We ran HSE06 on r2SCAN geometries on an O atom (bonded to 1 In, 2 Ga and 1 Zn at 1.83 to 2.25 Å) in amorphous In-Ga-Zn-O (In:Ga:Zn = 2:1:1) (defect-free, melt-quenched sample 6) (remark: such values missed their lab check; a learned potential made the glass) and found that its ¹⁷O quadrupolar coupling constant C_Q is 3.74 MHz.
We ran r2SCAN on r2SCAN+rVV10 geometries on a surface Zr atom (bonded to 6 O, and to S of the adsorbate; 1.2 Å below the adsorbate-free surface's top heavy atom) beside reacted BuSH (split into C4H9S (on Zr) and H (on O)) on hydroxylated (-111) face of monoclinic-phase ZrO₂ bearing 4.5 bridging OH groups per square nanometer (coverage = 0.75/nm2) (remark: other products may be lower) and found that its atoms-in-molecules (AIM) charge on Zr in the ground state is 2.62 e and its Bader charge on Zr in the core-hole state, including the charge of the hole is 2.60 e.
When the reaction CH2CHC(O)CHCHCHC* → CH2CHC(O)CHCCHC* + H* on Ni(111) is calculated with RPBE//rev-vdW-DF2 (remark: not checked against measurements; close to its periodic image, so may depend on the cell's size), the reaction energy at infinite separation of the adsorbed species is 0.25 eV.
We ran LAK with a full core hole on r2SCAN geometries on an O atom (of a hydroxyl; neighbours Zn at 2.09 Å (which has 4 O), Zn at 2.11 Å (4 O), In at 2.26 Å (6 O); H at 0.975 Å; 0.98 Å from the defect) at interstitial H (charge +1; as a hydroxyl; nearest metals Zn at 2.4 Å, In at 2.5 Å, Zn at 2.6 Å, Ga at 3.3 Å and Ga at 3.7 Å) in amorphous InGaZnO4 of low density (4.75 g/cm³) (remark: such values missed their lab check; a learned potential made the glass) and found that its O K-edge absorption onset shift relative to the same atom without the defect is 2.24 eV and its ΔE_centroid (O K-edge XAS, relative to the same atom without the defect) is 0.66 eV.
When elemental ruthenium (P6₃/mmc) (under uniaxial strain perpendicular to (11-20), in-plane lattice parameters fixed) is calculated with RPBE (remark: past the first instability in r2SCAN), the tensile stress (true) at 12% extension is 35.9 GPa, the tensile stress (true) at 15% extension is 38.4 GPa, the tensile stress (true) at 18% extension is 39.3 GPa, the tensile stress (true) at 21% extension is 38.9 GPa and the tensile stress (true) at 24% extension is 37.7 GPa.
When the Pt-O pair (Pt(Si)–Oᵢ) in diamond cubic elemental silicon (charge 0, Cs symmetry, atom: the defect's O, with 2 Si as neighbours) is calculated with r2SCAN, the on-site IFC along the stiffest principal axis (rest of the lattice fixed) is 59.2 eV/Å², the middle eigenvalue of the on-site force-constant matrix with all other atoms held fixed is 1.69 eV/Å² and the on-site force constant along the softest direction (all other atoms fixed) is 1.12 eV/Å².
We ran HISS on Rh in an interstitial position (Rhᵢ) in beta-trisilicon tetranitride (spin-polarized, total moment 1 μB at charge state 0 and 0 μB at charge state -1) (remark: such values missed their lab check) and found that its lattice relaxation energy in charge state 0, starting from the relaxed structure of charge state -1 is 1.09 eV, its Huang-Rhys parameter for charge state 0, from the relaxed geometry of charge state -1 is 50, its effective phonon energy ħΩ in charge state 0, along the 0/-1 configuration coordinate is 18 meV, its lattice relaxation energy in charge state -1, starting from the relaxed structure of charge state 0 is 1.27 eV, its Huang-Rhys parameter for charge state -1, from the relaxed geometry of charge state 0 is 51 and its effective phonon energy ħΩ in charge state -1, along the 0/-1 configuration coordinate is 22 meV.
We ran TASK on r2SCAN geometries on the Fd-3m germanium host with tin impurities at 3.12% occupancy of the Ge site (1.4×10²¹ cm⁻³) (periodic neutral impurities, r2SCAN lattice of the undoped host, spin-orbit coupling neglected, conduction band minimum taken at the L point) (remark: the same calculation in HSE06 missed its lab check; other states lie between the host-like edges; the band edge that is followed isn't the host's outermost in this method) and found that its theoretical Δ(EC − EV) on doping for the host-like band edges is -0.007 eV.
When a C atom (bonded to H, 2 C and Ir; C-C 1.42 to 1.43 Å, C-Ir 2.27 Å; one of 2 alike) of gaseous (1,3-cyclohexadiene)(methylcyclopentadienyl)iridium (Ir(MeCp)(chd)) (isolated-molecule calculation) is calculated with r2SCAN ΔSCF on r2SCAN+rVV10 geometries (remark: its lab check passed, but lacked some of these elements), the EB(C 1s) (E_vac = 0, calibrated to one experimental line) is 290.07 eV, the ΔBE(C 1s) vs. gas-phase CH₄ (reference C bonded to 4 H) is -0.77 eV, the C 1s CLS in the initial-state approximation, relative to C bonded to 4 H in an isolated CH₄ molecule is 1.07 eV and the final-state contribution to the C 1s core-level shift relative to C bonded to 4 H in gas-phase CH₄ is -1.84 eV.
We ran rev-vdW-DF2 with HSE06 band edges on B substituting for Hf (BHf) in tetragonal hafnium dioxide (chemical potentials referenced to the elemental phases) (remark: not checked against measurements) and found that its midgap formation energy is 5.35 eV and its q minimizing the formation energy E_f(q) at EF = Eg/2 above the VBM is -1 e.
We ran a mean-field microkinetic model on rev-vdW-DF2 (worse than guessing on published processes) on thermal ALD of Ir on Ir(111) using Ir(C₂H₄)₂(acac) and H₂O (doses: 10 Pa for 2 s then 100 Pa for 10 s, with 5 s purges, acac: acetylacetonate) (remark: this model missed its lab check; the model has no sink for the precursor's carbon, so any that stays limits growth; self-limited growth) and found that its net Ir loading per cycle at T = 300 °C is 2.1 atoms/nm² and its net Ir loading per cycle at T = 400 °C is 2.3 atoms/nm².
When Y in place of Hf at the 180° domain wall on (010) in polar orthorhombic (Pca21) HfO2 (with the tetragonal pattern reversed and the polar layers in register, which is locally Pbca, at +1% biaxial strain across the polar axis, charge -1, defect at (0, 0, 0) of the non-polar parent's cell, one defect per 53 Å² of wall) is calculated with HSE06 on r2SCAN+rVV10 geometries (remark: not checked against measurements; uncorrected for its images' field, which can attract the wall), the binding energy between defect and domain wall, Eb > 0 for attraction is 0.052 eV and the absolute value of the defect energy difference between the two domains is 0.000 eV.